compound; system; theory; remark; result
amorphous Ga-Zn oxide (Ga:Zn = 1:5); Zn atom (bonded to 4 O at 1.94 to 2.05 Å), defect-free, quenched sample 3; LAK on r2SCAN geometries; "such values missed their lab check; a learned potential made the glass"; quadrupole coupling C_Q of ⁶⁷Zn -14.5 MHz
amorphous In-Ga-Zn oxide (In:Ga:Zn = 1:1:2); "Zn atom (bonded to 4 O; to 5 O without the defect; 2.35 Å from the defect) at an O vacancy with one H 4.3 Å away (charge -1; as H on metal; the missing O was bonded to 2 In and 2 Zn; the metals nearest to the vacant site are In at 1.7 Å, Zn at 1.9 Å, Zn at 2.0 Å, Zn at 2.6 Å and Zn at 3.3 Å)"; DFT (r2SCAN); "such values missed their lab check; a learned potential made the glass; it may ionize in a larger cell; metals trap two of the electrons, and in HSE06 such forms are almost never as stable as charge +1; includes a lasting rearrangement of the glass"; "quadrupole coupling C_Q of ⁶⁷Zn 30.9 MHz; field-gradient asymmetry η 0.63"
amorphous 1:3:6 indium-gallium-zinc oxide; "Zn atom (bonded to 3 O; 3.41 Å from the defect) at an O vacancy (charge +2; the missing O was bonded to 1 In and 3 Zn; nearest metals Zn at 2.0 Å, Zn at 2.0 Å, In at 2.4 Å, Zn at 2.5 Å and Zn at 2.9 Å)"; LAK on r2SCAN geometries; "such values missed their lab check; a learned potential made the glass"; quadrupole coupling C_Q of ⁶⁷Zn 57.2 MHz
amorphous In-Zn oxide (In:Zn = 1:2); "Zn atom (bonded to 4 O; 3.67 Å from the defect) at an O vacancy (charge +2; the missing O was bonded to 4 Zn; nearest metals Zn at 2.0 Å, Zn at 2.4 Å, Zn at 2.8 Å, Zn at 2.8 Å and Zn at 3.1 Å)"; LAK on r2SCAN geometries; "such values missed their lab check; a learned potential made the glass; includes a lasting rearrangement of the glass"; quadrupole coupling C_Q of ⁶⁷Zn 21.7 MHz
amorphous 5:1:3 indium-gallium-zinc oxide; "Zn atom (bonded to 5 O; 3.35 Å from the defect) at an O vacancy (charge 0; the missing O was bonded to 1 In, 1 Ga and 1 Zn; nearest metals Ga at 1.4 Å, Zn at 1.6 Å, In at 2.1 Å, Zn at 3.3 Å and Zn at 3.4 Å)"; HSE06 on r2SCAN geometries; "such values missed their lab check; a learned potential made the glass"; quadrupole coupling C_Q of ⁶⁷Zn 13.6 MHz
amorphous Ga-Zn oxide (Ga:Zn = 1:2); Zn atom (bonded to 4 O at 1.94 to 2.02 Å) (the higher in coupling of 2 such), defect-free, quenched sample 7; r2SCAN with semicore states; "such values missed their lab check; a learned potential made the glass"; quadrupole coupling C_Q of ⁶⁷Zn 27.1 MHz
amorphous In-Zn oxide (In:Zn = 1:1); "Zn atom (bonded to 4 O; 3.33 Å from the defect) at an O vacancy with one H 2.0 Å away (charge -1; as H on metal; the missing O was bonded to 3 In and 1 Zn; the metals nearest to the vacant site are Zn at 1.5 Å, In at 2.0 Å, In at 2.3 Å, In at 2.8 Å and In at 3.0 Å)"; HSE06 on r2SCAN geometries; "such values missed their lab check; a learned potential made the glass; it may ionize in a larger cell; metals trap two of the electrons, and in HSE06 such forms are almost never as stable as charge +1"; quadrupole coupling C_Q of ⁶⁷Zn -17.6 MHz
amorphous In-Zn mixed oxide with a molar In-to-Zn ratio of 1:5; Zn atom (bonded to 4 O at 1.92 to 2.00 Å) (the higher in coupling of 2 such), quenched, defect-free, sample ID 5; LAK on r2SCAN geometries; "such values missed their lab check; a learned potential made the glass"; quadrupole coupling C_Q of ⁶⁷Zn 12.5 MHz
amorphous In-Zn mixed oxide with a molar In-to-Zn ratio of 2:1; "Zn atom (bonded to 4 O; 2.41 Å from the defect) at interstitial H (charge +1; as a hydroxyl; nearest metals Zn at 2.4 Å, In at 2.5 Å, In at 2.6 Å, In at 2.7 Å and Zn at 2.8 Å)"; DFT (r2SCAN); "such values missed their lab check; a learned potential made the glass"; "quadrupole coupling C_Q of ⁶⁷Zn 21.0 MHz; field-gradient asymmetry η 0.39"
amorphous Ga-Zn mixed oxide with a molar Ga-to-Zn ratio of 5:1; Zn atom (bonded to 4 O at 1.92 to 2.00 Å), quenched, defect-free, sample ID 5; LAK on r2SCAN geometries; "such values missed their lab check; a learned potential made the glass; the sign means little, as η is near 1"; quadrupole coupling C_Q of ⁶⁷Zn -13.0 MHz
amorphous In-Ga-Zn oxide (In:Ga:Zn = 2:1:2); "Zn atom (bonded to 3 O; to 4 O without the defect; 2.38 Å from the defect) at an O vacancy holding one H (charge +1; as H on metal; the missing O was bonded to 2 In and 1 Zn; nearest metals In at 2.1 Å, Zn at 2.5 Å, Zn at 2.6 Å, In at 2.7 Å and Zn at 3.2 Å)"; LAK on r2SCAN geometries; "such values missed their lab check; a learned potential made the glass"; quadrupole coupling C_Q of ⁶⁷Zn 55.2 MHz
amorphous 2:1:3 indium-gallium-zinc oxide; "Zn atom (bonded to 4 O; 3.94 Å from the defect) at an O vacancy holding one H (charge -1; as H on metal; the missing O was bonded to 1 In, 1 Ga and 1 Zn; nearest metals Zn at 1.7 Å, Ga at 1.7 Å, In at 2.3 Å, In at 2.8 Å and Zn at 3.2 Å)"; HSE06 on r2SCAN geometries; "such values missed their lab check; a learned potential made the glass; it may ionize in a larger cell; metals trap two of the electrons, and in HSE06 such forms are almost never as stable as charge +1; the sign means little, as η is near 1"; quadrupole coupling C_Q of ⁶⁷Zn 12.5 MHz